When Cd₄TeSe₃ in Pmm2, #25 is calculated with G0W0@r2SCAN, the complexity factor of the electrons by G0W0 is 0.9, the electron mass by G0W0, in the lightest direction is 0.11 mₑ, the electron mass by G0W0, in the heaviest direction is 0.11 mₑ, the assured complexity factor of the electrons by G0W0 is 0.9 and the assured density-of-states mass of the electrons by G0W0 is 0.11 mₑ.

When BiTaO4 in Pnna is calculated with G0W0@r2SCAN, the complexity factor of the electrons by G0W0 is 2.3, the electron mass by G0W0, in the lightest direction is 1.09 mₑ, the electron mass by G0W0, in the heaviest direction is 4.00 mₑ, the assured complexity factor of the electrons by G0W0 is 2.3 and the assured density-of-states mass of the electrons by G0W0 is 2.54 mₑ.

When beta-Ba₂TiO₄ is calculated with G0W0@r2SCAN, the complexity factor of the electrons by G0W0 is 1, the electron mass by G0W0, in the lightest direction is 0.37 mₑ, the electron mass by G0W0, in the heaviest direction is 0.77 mₑ, the assured complexity factor of the electrons by G0W0 is 1 and the assured density-of-states mass of the electrons by G0W0 is 0.54 mₑ.

We ran G0W0@r2SCAN on SrNb₆O₁₆ in Cm, #8 and found that its complexity factor of the electrons by G0W0 is 1.9, its electron mass by G0W0, in the lightest direction is 0.68 mₑ, its electron mass by G0W0, in the heaviest direction is 1.99 mₑ, its assured complexity factor of the electrons by G0W0 is 1.9 and its assured density-of-states mass of the electrons by G0W0 is 1.55 mₑ.